{"compound": "β-Ga2O3", "space_group": "C2/m", "system": "S on O's site, on the O site with 3 Ga neighbours at a mean 1.91 Å, net spin 1 μB at charge +3 and 0 μB at charge +2", "method": "HSE", "remark": "one charge is never the lowest (negative U); such values missed their lab check", "Franck–Condon shift dFC in charge state +3, from the geometry of charge state +2 [eV]": 1.06, "dimensionless Huang–Rhys coupling constant S for the defect relaxing in charge state +3 from its charge +2 geometry": 31, "accepting-mode phonon energy ħΩ for charge state +3, along the +3/+2 configuration coordinate [meV]": 28, "Franck–Condon shift dFC in charge state +2, from the geometry of charge state +3 [eV]": 1.21, "dimensionless Huang–Rhys coupling constant S for the defect relaxing in charge state +2 from its charge +3 geometry": 34, "accepting-mode phonon energy ħΩ for charge state +2, along the +3/+2 configuration coordinate [meV]": 30}
{"compound": "beta-Si3N4", "space_group": "P63/m", "system": "Ti on Si's site next to interstitial H, net spin 1 μB at charge 0 and 0 μB at charge -1, in a metastable form at charge 0", "method": "DD-r²SCAN", "remark": "a lower electronic state was found; such values missed their lab check", "Franck–Condon shift dFC in charge state 0, from the geometry of charge state -1 [eV]": 2.04, "Franck–Condon shift dFC in charge state -1, from the geometry of charge state 0 [eV]": 4.14}
{"compound": "bixbyite In2O3", "system": "H_i-O_i, μ_tot(q = +1) = 0 μB, μ_tot(q = 0) = 1 μB, q = +1 in a metastable atomic configuration", "method": "HISS", "remark": "a lower electronic state was found; one charge is never the lowest (negative U); such values missed their lab check", "Franck–Condon shift dFC in charge state +1, from the geometry of charge state 0 [eV]": 3.33}
{"compound": "sinoite (Si2N2O)", "system": "Fe_Si center, spin-polarized, total moment 4 μB at charge state 0 and 5 μB at charge state -1", "method": "r²SCAN", "remark": "such values missed their lab check", "Franck–Condon shift dFC in charge state 0, from the geometry of charge state -1 [eV]": 0.66, "dimensionless Huang–Rhys coupling constant S for the defect relaxing in charge state 0 from its charge -1 geometry": 12, "accepting-mode phonon energy ħΩ for charge state 0, along the 0/-1 configuration coordinate [meV]": 40, "Franck–Condon shift dFC in charge state -1, from the geometry of charge state 0 [eV]": 0.80, "dimensionless Huang–Rhys coupling constant S for the defect relaxing in charge state -1 from its charge 0 geometry": 15, "accepting-mode phonon energy ħΩ for charge state -1, along the 0/-1 configuration coordinate [meV]": 44}
{"compound": "4H-SiC", "system": "F_C-V_C, C_k–C_k site pair, M(q = +3) = 0 μ_B, M(q = +2) = 1 μ_B, with the q = +3 state metastable", "method": "HSE", "remark": "such values missed their lab check", "Franck–Condon shift dFC in charge state +3, from the geometry of charge state +2 [eV]": 0.55, "dimensionless Huang–Rhys coupling constant S for the defect relaxing in charge state +3 from its charge +2 geometry": 12, "accepting-mode phonon energy ħΩ for charge state +3, along the +3/+2 configuration coordinate [meV]": 40, "Franck–Condon shift dFC in charge state +2, from the geometry of charge state +3 [eV]": 0.58, "dimensionless Huang–Rhys coupling constant S for the defect relaxing in charge state +2 from its charge +3 geometry": 12, "accepting-mode phonon energy ħΩ for charge state +2, along the +3/+2 configuration coordinate [meV]": 44}
{"compound": "α-Al2O3", "space_group": "R-3c", "system": "Bi-on-Al substitution, net spin 0 μB at charge 0 and 1 μB at charge -1", "method": "HSE", "remark": "such values missed their lab check", "Franck–Condon shift dFC in charge state 0, from the geometry of charge state -1 [eV]": 1.54, "dimensionless Huang–Rhys coupling constant S for the defect relaxing in charge state 0 from its charge -1 geometry": 43, "accepting-mode phonon energy ħΩ for charge state 0, along the 0/-1 configuration coordinate [meV]": 29, "Franck–Condon shift dFC in charge state -1, from the geometry of charge state 0 [eV]": 1.55, "dimensionless Huang–Rhys coupling constant S for the defect relaxing in charge state -1 from its charge 0 geometry": 48, "accepting-mode phonon energy ħΩ for charge state -1, along the 0/-1 configuration coordinate [meV]": 26}
{"compound": "alpha-quartz GeO2", "space_group": "P3121", "system": "vacancy of O, net spin 0 μB at charge +2 and 1 μB at charge +1", "method": "DD-r²SCAN", "remark": "one charge is never the lowest (negative U); an unsure charge correction; such values missed their lab check", "Franck–Condon shift dFC in charge state +2, from the geometry of charge state +1 [eV]": 2.36}
{"compound": "alpha-quartz SiO2", "space_group": "P3_221", "system": "F_O-Mg_Si, spin-polarized, total moment 1 μB at charge state 0 and 0 μB at charge state -1", "method": "HISS", "remark": "such values missed their lab check", "Franck–Condon shift dFC in charge state 0, from the geometry of charge state -1 [eV]": 1.40, "dimensionless Huang–Rhys coupling constant S for the defect relaxing in charge state 0 from its charge -1 geometry": 31, "accepting-mode phonon energy ħΩ for charge state 0, along the 0/-1 configuration coordinate [meV]": 38, "Franck–Condon shift dFC in charge state -1, from the geometry of charge state 0 [eV]": 1.67, "dimensionless Huang–Rhys coupling constant S for the defect relaxing in charge state -1 from its charge 0 geometry": 31, "accepting-mode phonon energy ħΩ for charge state -1, along the 0/-1 configuration coordinate [meV]": 47}